First-principles data

- CrMnAlC (P-3m1): r²SCAN magnetic polarization J 0.69 T, P(EF) -32 %
- NiPaU2S5 (Cmc21): r²SCAN magnetic polarization J 0.43 T, P(EF) 66 %
- ScRu₂Ga (P4/mmm, No. 123): r²SCAN magnetic polarization J 0.069 T, P(EF) -23 %
- Ca₂PdInO₆ (P2₁/c, No. 14): r²SCAN magnetic polarization J 0.095 T, P(EF) -83 %
- Rb₂NiI₅ (I4mm, No. 107): r²SCAN+U+rVV10 magnetic polarization J 0.035 T, P(EF) 94 %
- Tl₂Mn₂TiS₆ (C2/m, No. 12): r²SCAN magnetic polarization J 0.38 T, P(EF) 100 %
- NiPt3Zn (C2/m): r²SCAN magnetic polarization J 0.19 T, P(EF) -30 %
- Ti₃VPd₁₂ (P4/mmm, No. 123): r²SCAN magnetic polarization J 0.091 T, P(EF) 56 %
- NaPu₂Br₆ (R3, No. 146): r²SCAN+rVV10 magnetic polarization J 0.41 T
- Hf3Zr3Al2 (R32): r²SCAN magnetic polarization J 0.030 T, P(EF) 19 %
- Fe₅Ge₂ (C2/m, No. 12): r²SCAN magnetic polarization J 1.75 T, P(EF) -39 %
- Eu₃CdO (Pm-3m, No. 221): r²SCAN+rVV10 magnetic polarization J 2.09 T, P(EF) 53 %
- Ni₃RhZn (P2₁/m, No. 11): r²SCAN magnetic polarization J 0.47 T, P(EF) -52 %
- Mn₄O₇ (P-1, No. 2): r²SCAN+U magnetic polarization J 1.48 T
- Rb5EuMo4O16 (P2/m): r²SCAN magnetic polarization J 0.15 T
- Mn4Ni15In (P4/mmm): r²SCAN magnetic polarization J 1.18 T, P(EF) -35 %